Crystal, Space group, System, Theory, Remark, Result
complex formation equilibrium [Mn(H2O)6]³⁺ + C2O4²⁻ ⇄ [Mn(C2O4)(H2O)4]⁺ + 2 H2O in aqueous medium, -, "ligand, in any protonation state: oxalate", LC-ωPBE-D3(BJ)/SMD//B3LYP-D4 with no outer waters, the same calculation in ωB97M-V/SMD missed its lab check; the method's mean absolute error on like measurements is 10.4 log units, base-10 logarithm of the binding constant K at 25 °C 33.0
the reaction Rh(acac)(CO)2* → Rh(CH3C(O)CHC(CH2)O)(CO)2* + H* on Rh(100), -, acac: acetylacetonate, RPBE//rev-vdW-DF2, this method puts whole depositions too far uphill, "reaction energy relative to isolated adsorbed species, without coadsorbate interactions 0.04 eV"
α-Al2O3, -, "Ge-Ca pair (GeAl–CaAl), charge +2, spin 1, about C1 symmetry, nucleus: Ca with 6 O at 2.07 to 2.35 Å, part of the defect, 4.13 Å from the atom with the most spin", HSE06, the isotropic part lacks core polarization, smallest-magnitude principal value of the ⁴³Ca hyperfine tensor -9.45 MHz; ⁴³Ca principal hyperfine constant A_2 (middle in magnitude) -12.2 MHz; largest-magnitude principal value of the ⁴³Ca hyperfine tensor -15.9 MHz
gas-phase reaction VOCl3 + N2H4 → VO(NH2NH)Cl2 + HCl, -, -, r2SCAN-D4//ωB97X-D3(BJ), the same calculation in ωB97M-V missed its lab check on activation energies; the saddle lies below the separated products, activation enthalpy at 298 K relative to the separated reactants on the singlet surface -27.6 kJ/mol
"fluorinated monoclinic-phase ZrO2(-111), surface F density 18.0 nm⁻²", -, "etch step *ZrF4 + HCl(g) → *ZrF4-Cl + H (on 1 O), where Cl is shared with Zr (HCl splitting its H-Cl bond), Zr site with starting neighbours O 1.97, O 1.99, O 2.24, F 2.02, F 2.07, F 2.16, F 2.36 Å, cell area 1.33 nm²", r2SCAN+rVV10, "the surface is metastable, as it has a lower form", "energy of the highest occupied state of the initial slab, referenced to vacuum -9.62 eV; slab LUMO energy vs. vacuum before the reaction step -4.91 eV"
"freestanding ZrO2 membrane with (100) faces and 6 cation layers, derived from the polar oIII polymorph (Pca2_1)", -, "polarization axis c, 1×2 in-plane supercell, no surface passivation, 2 Zr replaced by Lu plus 1 O vacancy per 51 Å², substitution one cation layer below the outermost", r2SCAN+rVV10, not checked against measurements; the doped film is only metastable, average effective coordination number of Lu 5.75; average Lu bond length 2.176 Å; average q_Bader(Lu) 2.10 e; d_min(Lu–Lu) 3.74 Å; min. V_O–Lu spacing 2.09 Å; average change in bond vectors far from the dopants 0.02 Å
a free-standing (001) film of 6 cation layers cut from brookite (Pbca) TiO2, -, "indexed on a 9.2 × 5.4 × 5.1 Å cell, with 1 × (O replaced by 2 Cl) on each face per 50 Å² cell", PBEsol on r2SCAN+rVV10 geometries, not checked against measurements; these methods wrongly put other TiO2 phases below rutile, energy relative to the bulk rutile (P42/mnm) phase and free HCl and H2O at 0 K 97.2 meV per cation; bulk energy difference ΔE (parent crystal minus P42/mnm rutile) -41.9 meV per cation
bimolecular gas-phase exchange SiH3OCH3 + BH3 → SiH4 + BH2OCH3, -, -, PW6B95-D3(BJ)//ωB97X-D3(BJ), not checked against measurements, activation enthalpy at 298 K relative to the separated reactants on the singlet surface -18.4 kJ/mol
"(B, Lu) co-doped layered hexagonal AlN with 16.7% B and 16.7% Lu on the cation sites, layers held flat", -, "stress-free, Al32B8Lu8N48 SQS supercell, one configuration", r²SCAN, not checked against measurements, energy relative to the wurtzite-type (B4) structure 221.0 meV per formula unit
α-cristobalite SiO2(101) with 4.9 single silanols per nm², -, "band of the umbrella of CH3 bonded to Si (3 modes per cell) at the reacting site before the step O-SiMe3* + ZrCl4 → O-ZrCl3* + SiMe3Cl (earlier: SiMe3(NMe2) binds at O-H and loses NMe2 as HNMe2), 1.6 nm² cell", PBEsol, such values missed their lab check in r2SCAN+rVV10, ω_harm (intensity-weighted mean) 1216 cm^-1
diamond cubic Si, Fd-3m, "As on Si's site next to Sb on Si's site, net spin 1 μB at charge +1 and 0 μB at charge 0", HSE06 + one-dimensional multiphonon theory, "it has rearranged away from the named sites; the pair isn't bound at some charges; one vibration describes it poorly; from an extrapolated curve; such values missed their lab check badly, and real capture can be far faster", "direct NMP hole capture cross section, 300 K, charge state 0 4.8e-15 cm²; direct NMP hole capture cross section, 150 K, charge state 0 5.4e-15 cm²; direct NMP hole capture cross section, 450 K, charge state 0 4e-15 cm²; C_p (300 K, direct multiphonon capture, defect charge q = 0 before capture) 7.5e-08 cm³/s; E_a(σ_p) near 300 K, q = 0 before capture -0.01 eV"
zinc-blende InP, F-43m, "vacancy-N pair (VP–NP), charge 0, spin 1/2, about C1 symmetry, nucleus: In with 1 N at 2.23 Å and 3 P at 2.58 to 2.59 Å, 3.72 Å from the atom with the most spin", DD-PBE0 on HSE06 geometries, this charge is never the stable one; the isotropic part lacks core polarization, "A_iso(¹¹⁵In) 207 MHz; axial component of the ¹¹⁵In hyperfine tensor, (A∥ − a_iso)/2 8.51 MHz"
substitutional Mg on the Zn site with a paired O vacancy at the 180° domain boundary on the (21-30) plane in wurtzite ZnO, -, "IDB*, kink density 1 per 2.5 cells, wall displacement via kink migration, defect charge state q = 0, located at (0.333, 0.667, 0) and (-0.333, 0.333, 0) in the non-polar reference (parent) cell, wall coverage one per 89 Å²", r2SCAN on r2SCAN+rVV10 geometries, not checked against measurements, "binding energy between defect and domain wall, E_b > 0 for attraction 0.170 eV; absolute energy difference between the two domains 0.000 eV"
polar orthorhombic HfO2, Pca21, "F-F pair (FO–FO), charge -1, spin 1/2, on the O site with 3 Hf at a mean 2.10 Å and the O site with 4 Hf at a mean 2.18 Å, about C1 symmetry, nucleus: F with 3 Hf at 2.19 to 2.35 Å, 1 F at 2.24 Å and 3 O at 2.40 to 2.47 Å, part of the defect, 5.13 Å from the atom with the most spin", HSE06, this charge is never the stable one; the electron may be partly the host's own, spin density integrated over the atom's Voronoi cell 0.001 electrons
tetragonal P42/nmc HfO2 with Nd substituting 6.25% of the cation sites and charge-compensating vacancies on 1.56% of the O sites, -, "lattice-matched to the polar phase's (001) plane under 0% biaxial strain, own minimum-energy orientation, cation disorder from a single Hf30Nd2O63 SQS", r²SCAN, "the same calculation in r2SCAN+rVV10 missed its lab check; the tetragonal cell is distorted, and is tetragonal only on average", energy above the polar Pca2_1 film 67.8 meV per formula unit
cleavage of the Si-Si bond in the silicon model cluster Si(SiH3)2(OH)-SiH3 by HF assisted by a second HF in water, -, "1 M pre-complexed etchant, +3 explicit H2O, associative route", LC-ωPBE-D3(BJ)/SMD//B3LYP-D4, this method missed its lab check, G(reactant complex) − G(separated reactants) at 25 °C 26.8 kJ/mol
amorphous oxide with a metal composition of In:Ga:Zn = 1:4:1, -, "Ga atom (bonded to 4 O; 3.13 Å from the defect) at an O vacancy holding two H (charge 0; as two H on metals; the missing O was bonded to 3 Ga and 1 Zn; nearest metals Ga at 1.7 Å, Ga at 2.0 Å, Ga at 2.4 Å, Zn at 2.7 Å and Ga at 3.5 Å)", r²SCAN, not checked against measurements; a learned potential made the glass; with the core hole its sign may differ, "initial-state Ga 1s core-level shift (CLS) from the mean Ga binding energy in the defect-free film 0.54 eV; initial-state contribution to the Ga 1s binding energy shift, referenced to the same atom with no defect present 0.26 eV"
Hf diffusion in fcc Cu along the Σ3 (111) symmetric tilt grain boundary with tilt axis [1-10], -, -, r²SCAN, this method missed its lab check, "activation energy for diffusion along [1-10] (including any defect formation energy) 1.60 eV; activation energy for diffusion along [11-2] (including any defect formation energy) 1.60 eV; change in diffusion activation energy from bulk to boundary (direction of lowest activation energy) -0.04 eV; segregation-corrected activation energy difference, Q_gb + E_seg − Q_bulk (easiest direction) 0.01 eV"
"substitutional nitrogen (N_O) near the interface in an amorphous SiO2-on-InGaZnO4 stack, both layers amorphous", -, "a-InGaZnO4 side of interface 2, d = 1.1 Å", TASK, one site in one model; a metastable level in HSE06; the glass itself may hold the carrier; the same calculation in HSE06 missed its lab check, thermodynamic transition level ε(0/-1) relative to the valence band maximum of amorphous InGaZnO4 0.33 eV
adsorbate-free Al(111), -, "F atom (bonded to 2 Al of the surface; one of 2 alike) of the adsorbed product of the step WF5* → WF4* + F* (earlier: WF6 dissociates at its bond to F), coverage 0.91 × 10¹⁴ cm⁻²", RPBE ΔSCF on r2SCAN+rVV10 geometries, "its lab check passed, but had no case like this; not fully relaxed in its magnetic state; may be in another magnetic state; the product may have lower forms", "F 1s binding energy (referenced to the Fermi level, calibrated to one measured line) 685.81 eV"
an O vacancy near the interface of SiO2 on Si(110), -, "5.0 Å into the amorphous SiO2 from interface 1, total charge 0, reaction: Si-Si + a free H atom → Si• + H-Si, or a bridge of H", HSE06, one path at one site in one model; not checked against measurements, energy barrier from the initial state to the transition state 1.13 eV; activation energy of the reverse reaction 2.60 eV; E_FS − E_IS -1.47 eV
Mo diffusion along the coincidence interface of Rh(111) with Ti-terminated TiN(111), -, "matched at 16:13 surface cells, rotated by 13.9°, TiN strained by -0.4% and -0.4%", r²SCAN, "this method missed its lab check; an idealized interface; metastable, as the host can rebuild around the defect", "activation energy for diffusion along [-101] (including any defect formation energy) 3.57 eV; activation energy for diffusion along [1-21] (including any defect formation energy) 3.57 eV; change in diffusion activation energy from bulk to boundary (direction of lowest activation energy) -0.36 eV; segregation-corrected activation energy difference, Q_gb + E_seg − Q_bulk (easiest direction) -0.14 eV"
the reaction AlH(N(CH3)2)2* → AlH(N(CH3)2)* + N(CH3)2* on Al/Cu-terminated θ-CuAl2(101), -, -, RPBE//rev-vdW-DF2, -, energy barrier for the surface reaction from the adsorbed initial state 0.42 eV; energy of the activated complex relative to the reactant in the gas phase -0.45 eV
chlorine-passivated Si0.5Ge0.5(100)-2×1 surface with a single Cl bonded to every dimer atom, -, "etch step (*Ge)(*Si)SiCl2 + HCl(g) → (*Ge)SiCl3 + *SiH (HCl breaking the Si-Si back bond; once the site has reacted with 1 HCl), lateral cell size: 1.22 nm²", HSE06-D3(BJ)//r2SCAN+rVV10, not checked against measurements; includes the strain of a crowded layer; one random arrangement of the alloy; other bonds change too, energy change on forming the product from the separated reactants -0.64 eV